Relaxed structures from a DFT study of Be on Ga's site in Ga2O3 (C2/m); at a 4-fold site of Ga

They can include metastable forms, forms that only their symmetry keeps from distorting, and reference structures, such as a clean host or a free molecule. Many lattices were held, and may come from another functional. Learned potentials proposed many of the starting structures, and made any amorphous part.

A supercell with the defect (1 Be, 31 Ga and 48 O atoms, net moment 1 μB), relaxed in r2SCAN:
80
Lattice="-7.5171 -1.5199 5.6388 -6.1283 7.5996 -0.0022 -4.7395 -7.5996 -5.6432" pbc="T T T"
O -8.847 -3.041 -5.297
Ga -6.957 -6.083 -4.598
Ga -6.953 -3.05 -4.607
O -5.05 -6.073 -4.269
O -11.173 -1.519 -4.266
Ga -4.063 -4.55 -3.986
Ga -10.164 -3.03 -3.973
Ga -10.194 0.003 -3.984
O -7.312 -7.6 -3.418
O -7.309 -4.555 -3.433
O -7.295 -1.515 -3.447
O -9.692 -6.09 -2.186
O -9.687 -3.035 -2.203
O -3.594 -1.492 -2.203
O -9.673 0.004 -2.226
O -9.682 3.057 -2.228
Ga -6.805 -4.524 -1.664
Ga -12.952 -3.048 -1.685
Ga -6.813 -1.413 -1.67
Ga -6.813 4.455 -1.66
Ga -12.942 0.021 -1.647
O -11.961 -4.577 -1.376
O -5.838 -2.98 -1.388
O -11.959 -1.519 -1.376
O -5.899 0.161 -1.385
O -11.935 1.543 -1.379
Be -6.774 1.521 -1.446
O -5.899 2.88 -1.382
Ga -10.048 -4.556 -1.051
Ga -3.927 -3.025 -1.052
Ga -9.978 1.529 -1.066
Ga -10.066 -7.607 -1.031
Ga -10.041 -1.512 -1.049
Ga -3.982 0.026 -1.048
O -8.155 -4.558 -0.358
O -14.297 -3.044 -0.373
O -8.153 -1.515 -0.362
O -8.08 1.523 -0.405
O -8.166 4.559 -0.366
O -14.279 0.001 -0.31
O -2.05 -0.009 -0.346
O -10.206 0.005 0.335
O -10.213 3.034 0.331
O -10.201 -6.111 0.39
O -10.216 -3.045 0.353
O -16.335 -1.491 0.387
O -4.108 -1.511 0.351
O -4.093 1.52 0.366
Ga -8.32 -3.032 1.048
Ga -14.443 -1.549 1.028
Ga -8.301 0.018 1.003
Ga -14.439 1.547 1.038
Ga -8.305 3.022 0.995
Ga -8.345 6.081 1.038
O -12.557 -4.547 1.357
O -6.409 -3.053 1.374
O -12.548 -1.504 1.372
O -6.405 -0.009 1.389
O -12.546 1.502 1.378
O -6.407 3.046 1.387
Ga -11.535 3.027 1.648
Ga -11.553 -3.034 1.658
Ga -5.421 -1.532 1.68
Ga -11.519 -0.001 1.667
Ga -5.425 1.518 1.675
O -8.68 -4.564 2.204
O -8.68 -1.514 2.191
O -8.682 1.52 2.183
O -8.698 4.546 2.187
O -14.723 -0.001 2.382
O -11.028 -0.004 3.432
O -11.111 3.009 3.434
O -11.084 6.068 3.458
Ga -8.238 -1.557 3.975
Ga -8.238 1.501 3.967
O -7.237 -0.024 4.272
O -13.366 4.51 4.265
Ga -11.498 1.487 4.584
Ga -11.455 4.534 4.585
O -9.568 1.521 5.283

A supercell with the defect (1 Be, 31 Ga and 48 O atoms, net moment 1 μB), relaxed in HSE06:
80
Lattice="-7.5171 -1.5199 5.6388 -6.1283 7.5996 -0.0022 -4.7395 -7.5996 -5.6432" pbc="T T T"
O -8.842 -3.037 -5.288
Ga -6.95 -6.084 -4.599
Ga -6.95 -3.055 -4.604
O -5.041 -6.073 -4.271
O -11.164 -1.517 -4.272
Ga -4.064 -4.549 -3.986
Ga -10.169 -3.03 -3.979
Ga -10.194 0.004 -3.984
O -7.267 -1.512 -3.45
O -7.285 -7.599 -3.42
O -7.286 -4.556 -3.433
O -9.715 -6.089 -2.186
O -9.713 -3.03 -2.205
O -3.617 -1.492 -2.205
O -9.697 0.009 -2.224
O -9.706 3.057 -2.226
Ga -6.796 -4.519 -1.667
Ga -12.942 -3.046 -1.689
Ga -6.808 -1.404 -1.669
Ga -12.932 0.023 -1.652
Ga -6.811 4.444 -1.662
O -11.969 -4.576 -1.37
O -5.843 -2.975 -1.384
O -11.964 -1.518 -1.369
O -5.898 0.159 -1.367
O -11.944 1.546 -1.37
Be -6.746 1.521 -1.373
O -5.897 2.883 -1.364
Ga -10.056 -4.551 -1.059
Ga -3.931 -3.023 -1.053
Ga -3.987 0.026 -1.05
Ga -9.981 1.532 -1.063
Ga -10.073 -7.61 -1.038
Ga -10.042 -1.508 -1.049
O -8.158 -4.552 -0.376
O -14.298 -3.047 -0.391
O -8.156 -1.51 -0.369
O -2.051 -0.011 -0.355
O -8.078 1.524 -0.398
O -8.169 4.553 -0.376
O -14.28 0 -0.328
O -10.204 0.007 0.348
O -10.212 3.03 0.344
O -10.199 -6.111 0.396
O -10.216 -3.045 0.363
O -16.332 -1.491 0.393
O -4.103 -1.513 0.362
O -4.088 1.52 0.377
Ga -14.435 -1.572 0.991
Ga -8.298 0.018 1.013
Ga -14.434 1.569 1
Ga -8.303 3.023 1.005
Ga -8.339 6.082 1.034
Ga -8.32 -3.026 1.053
O -12.55 -4.549 1.354
O -6.406 -3.054 1.369
O -12.55 -1.502 1.374
O -6.401 -0.008 1.397
O -12.55 1.497 1.379
O -6.403 3.045 1.395
Ga -11.547 3.023 1.644
Ga -11.561 -3.033 1.656
Ga -5.426 -1.533 1.673
Ga -11.524 -0.002 1.668
Ga -5.428 1.518 1.675
O -8.655 -4.568 2.199
O -8.66 -1.516 2.195
O -8.663 1.52 2.19
O -8.673 4.551 2.187
O -14.711 -0.001 2.354
O -11.046 -0.005 3.43
O -11.136 3.004 3.429
O -11.112 6.063 3.454
Ga -8.233 -1.561 3.978
Ga -8.233 1.5 3.971
O -7.245 -0.026 4.279
O -13.376 4.503 4.265
Ga -11.502 1.484 4.583
Ga -11.466 4.527 4.575
O -9.569 1.521 5.277

A supercell with the defect (1 Be, 31 Ga and 48 O atoms, net moment 1 μB), relaxed in PBEsol:
80
Lattice="-7.5171 -1.5199 5.6388 -6.1283 7.5996 -0.0022 -4.7395 -7.5996 -5.6432" pbc="T T T"
O -8.845 -3.046 -5.291
Ga -6.947 -6.078 -4.596
Ga -6.945 -3.035 -4.605
O -5.041 -6.075 -4.276
O -11.167 -1.519 -4.27
Ga -4.057 -4.552 -3.986
Ga -10.162 -3.028 -3.966
Ga -10.185 0.003 -3.985
O -7.311 -7.596 -3.418
O -7.305 -4.551 -3.432
O -7.308 -1.515 -3.432
O -9.687 -6.09 -2.201
O -9.685 -3.043 -2.199
O -3.592 -1.492 -2.2
O -9.687 -0.011 -2.222
O -9.693 3.064 -2.224
Ga -6.815 -4.532 -1.653
Ga -12.963 -3.051 -1.673
Ga -6.816 -1.424 -1.661
Ga -6.806 4.47 -1.651
Ga -12.946 0.019 -1.639
Be -6.801 1.521 -1.599
O -11.958 -4.576 -1.383
O -5.844 -2.986 -1.377
O -11.967 -1.523 -1.382
O -5.901 0.151 -1.375
O -11.935 1.54 -1.381
O -5.898 2.89 -1.374
Ga -3.932 -3.025 -1.052
Ga -9.974 1.526 -1.074
Ga -10.052 -7.605 -1.029
Ga -10.041 -4.566 -1.038
Ga -10.055 -1.521 -1.045
Ga -3.98 0.023 -1.047
O -14.297 -3.046 -0.358
O -8.159 -1.517 -0.36
O -2.047 -0.006 -0.35
O -8.087 1.522 -0.424
O -8.165 4.563 -0.364
O -8.157 -4.561 -0.344
O -14.285 0.005 -0.312
O -10.213 0.003 0.338
O -10.212 3.041 0.333
O -10.207 -6.1 0.379
O -10.216 -3.046 0.356
O -16.338 -1.502 0.378
O -4.104 -1.509 0.354
O -4.089 1.521 0.362
Ga -8.32 -3.046 1.048
Ga -8.306 0.019 0.985
Ga -8.307 3.017 0.98
Ga -8.34 6.081 1.046
Ga -14.461 -1.487 1.117
Ga -14.458 1.492 1.123
O -12.553 -4.55 1.36
O -6.408 -3.049 1.377
O -12.54 -1.512 1.361
O -6.401 -0.009 1.36
O -12.536 1.518 1.367
O -6.402 3.047 1.355
Ga -11.557 -3.034 1.658
Ga -5.42 -1.532 1.681
Ga -11.541 0.001 1.661
Ga -5.425 1.519 1.664
Ga -11.535 3.032 1.65
O -8.694 -4.561 2.22
O -8.678 -1.514 2.189
O -8.674 1.518 2.18
O -8.693 4.541 2.188
O -14.737 0.002 2.377
O -11.041 -0.001 3.43
O -11.102 3.017 3.437
O -11.068 6.073 3.451
Ga -8.229 -1.554 3.973
Ga -8.226 1.502 3.967
O -7.227 -0.023 4.263
O -13.356 4.518 4.269
Ga -11.493 1.498 4.587
Ga -11.44 4.548 4.599
O -9.564 1.517 5.279

A supercell with the defect (1 Be, 31 Ga and 48 O atoms, net moment 1 μB), relaxed in RPBE:
80
Lattice="-7.5171 -1.5199 5.6388 -6.1283 7.5996 -0.0022 -4.7395 -7.5996 -5.6432" pbc="T T T"
O -8.858 -3.047 -5.305
Ga -6.961 -6.079 -4.586
Ga -6.957 -3.037 -4.597
O -5.053 -6.076 -4.265
O -11.179 -1.523 -4.257
Ga -4.058 -4.552 -3.988
Ga -10.156 -3.029 -3.962
Ga -10.187 0.001 -3.986
O -7.361 -7.598 -3.408
O -7.355 -4.552 -3.424
O -7.358 -1.517 -3.425
O -9.638 -6.09 -2.204
O -9.634 -3.045 -2.204
O -3.543 -1.49 -2.208
O -9.635 -0.013 -2.235
O -9.641 3.065 -2.238
Ga -6.819 -4.531 -1.654
Ga -12.971 -3.052 -1.677
Ga -6.819 -1.419 -1.664
Ga -6.809 4.465 -1.652
Ga -12.952 0.021 -1.638
Be -6.806 1.521 -1.585
O -11.952 -4.578 -1.396
O -5.835 -2.983 -1.393
O -11.959 -1.524 -1.397
O -5.899 0.162 -1.39
O -11.923 1.54 -1.398
O -5.896 2.88 -1.389
Ga -3.921 -3.024 -1.063
Ga -10.044 -1.522 -1.055
Ga -3.974 0.024 -1.056
Ga -9.958 1.525 -1.089
Ga -10.045 -7.605 -1.036
Ga -10.032 -4.568 -1.045
O -8.066 1.522 -0.426
O -8.155 4.566 -0.353
O -8.145 -4.566 -0.329
O -14.288 -3.041 -0.343
O -8.147 -1.521 -0.348
O -14.275 0.005 -0.294
O -2.04 -0.007 -0.337
O -10.225 -3.047 0.343
O -4.118 -1.507 0.339
O -10.22 0.005 0.321
O -10.218 3.038 0.313
O -10.215 -6.102 0.371
O -16.348 -1.5 0.369
O -4.101 1.521 0.352
Ga -8.313 0.019 0.991
Ga -8.313 3.018 0.984
Ga -8.327 -3.045 1.057
Ga -14.469 -1.493 1.122
Ga -14.465 1.498 1.131
Ga -8.354 6.081 1.055
O -12.563 -4.548 1.372
O -6.413 -3.05 1.391
O -12.546 -1.511 1.374
O -6.41 -0.009 1.38
O -12.541 1.519 1.382
O -6.411 3.047 1.376
Ga -11.549 -3.034 1.659
Ga -5.413 -1.531 1.686
Ga -11.53 0.002 1.663
Ga -5.421 1.519 1.67
Ga -11.522 3.033 1.651
O -8.742 -4.558 2.229
O -8.728 -1.513 2.194
O -8.726 1.519 2.18
O -8.748 4.538 2.194
O -14.769 0.001 2.402
O -10.991 0 3.424
O -11.052 3.017 3.431
O -11.019 6.074 3.447
Ga -8.24 -1.556 3.971
Ga -8.237 1.501 3.961
O -7.222 -0.024 4.249
O -13.349 4.517 4.255
Ga -11.488 1.498 4.578
Ga -11.432 4.549 4.592
O -9.556 1.519 5.291
